Simulation summary

According to r2SCAN+U, pyrochlore Y2V2O7 has a B_0 of 211 GPa.
According to r2SCAN+U, Co2IrO4 (Imma, no. 74) has a V/N of 11.1 A^3/atom.
According to DFT (r2SCAN), SrZnSn5 (Cmc21, no. 36) has a crystal density of 5.58 g/cm^3, a formation energy ΔE_cp relative to the most competing phases of 83 meV per atom, an atomization energy per atom of 2.98 eV per atom and a total DOS at the Fermi energy of 0.04 per eV per atom.
According to r2SCAN+rVV10, ScIn3Se6 (P3m1, no. 156) has a V/N of 26.9 A^3/atom.
At the r2SCAN+rVV10 level, RbZnSb (P-6m2, no. 187) shows a computed band gap of 0.83 eV.
According to r2SCAN+U, Cr2SbO6 (P42/mnm, no. 136) has a crystal density of 5.75 g/cm^3, a formation energy ΔE_cp relative to the most competing phases of 8 meV per atom and a total DOS at the Fermi energy of 0.25 per eV per atom.
According to DFT (r2SCAN), PtAu2MoO6 (P21/m) has a ΔH_f of -0.95 eV per atom.
At the DFT (r2SCAN) level, PtAlNbO6 (P21212) shows a computed smallest direct gap of 0.99 eV.